crystal	theory	remark	Gibbs adsorption energy within the harmonic approximation at 200 °C and 10 Pa [eV]	Gibbs adsorption energy within the harmonic approximation at 300 °C and 10 Pa [eV]	Gibbs adsorption energy within the harmonic approximation at 400 °C and 10 Pa [eV]
adsorbed AlH2(CH3) on Al/Ir-terminated IrAl(110)	r2SCAN+rVV10//rev-vdW-DF2	the same calculation in rev-vdW-DF2 missed its lab check on binding energies; a bond is so stretched that an adsorbate may be little more than its pieces	-3.13	-2.89	-2.64
cyclo[CH(CH3)CH2CH2CH2CH2] on Si-terminated PtSi(011) (axes b < a < c)	optB88-vdW//rev-vdW-DF2	the same calculation in rev-vdW-DF2 missed its lab check on binding energies	0.57	0.82	1.06
CH2NH adsorbed on Ru(10-11)	optB88-vdW//rev-vdW-DF2	the same calculation in rev-vdW-DF2 missed its lab check on binding energies	-1.00	-0.73	-0.45
CH2F2(ads) on Rh(111)	r2SCAN+rVV10//rev-vdW-DF2	the same calculation in rev-vdW-DF2 missed its lab check on binding energies; the slab's lower magnetic state isn't used	0.71	0.92	1.12
C2H4(ads) on Mo(321)	RPBE//rev-vdW-DF2	the same calculation in rev-vdW-DF2 missed its lab check on binding energies	0.41	0.67	0.93
AlHBr2(ads) on W(110)	optB88-vdW//rev-vdW-DF2	the same calculation in rev-vdW-DF2 missed its lab check on binding energies; some starts fell apart, so it may be short-lived	-1.58	-1.31	-1.05
Ti(CH3)2Cp2 adsorbed on Si-terminated C49-TiSi2(021) (axes a < c < b)	rev-vdW-DF2	this method missed its lab check on binding energies	0.17	0.45	0.74
CH3CH2CHCH2(ads) on Ir(211)	rev-vdW-DF2	this method missed its lab check on binding energies	-0.83	-0.55	-0.28
adsorbed SiO on Co/Si-terminated CoSi(100)	r2SCAN+rVV10//rev-vdW-DF2	the same calculation in rev-vdW-DF2 missed its lab check on binding energies; the slab's lower magnetic state isn't used	-1.80	-1.55	-1.31
AlCl3 adsorbate on RuAl(100), Al-terminated	RPBE//rev-vdW-DF2	the same calculation in rev-vdW-DF2 missed its lab check on binding energies	-0.37	-0.11	0.15
HF adsorbate on Ru/Si-terminated RuSi(110) in the CsCl structure	optB88-vdW//rev-vdW-DF2	the same calculation in rev-vdW-DF2 missed its lab check on binding energies	0.68	0.85	1.03
adsorbed CH3C(O)CHCCH2 on Al/Sc-terminated Al3Sc(111)	optB88-vdW//rev-vdW-DF2	the same calculation in rev-vdW-DF2 missed its lab check on binding energies	-1.81	-1.50	-1.19
CH3CH2NHCH3 adsorbed on Ni/Si-terminated NiSi(111)	RPBE//rev-vdW-DF2	the same calculation in rev-vdW-DF2 missed its lab check on binding energies	0.68	0.94	1.20
BH3(ads) on Co(0001)	optB88-vdW//rev-vdW-DF2	the same calculation in rev-vdW-DF2 missed its lab check on binding energies	-0.97	-0.72	-0.47
Al(CH3)Cl2 adsorbed on Al-terminated Al3Ti(110)	r2SCAN+rVV10//rev-vdW-DF2	the same calculation in rev-vdW-DF2 missed its lab check on binding energies	-0.58	-0.32	-0.06
adsorbed AlH2(CH2CHCH2) on Al/Co-terminated CoAl(110)	r2SCAN+rVV10//rev-vdW-DF2	the same calculation in rev-vdW-DF2 missed its lab check on binding energies; some starts fell apart, so it may be short-lived; the slab's lower magnetic state isn't used	-2.79	-2.54	-2.29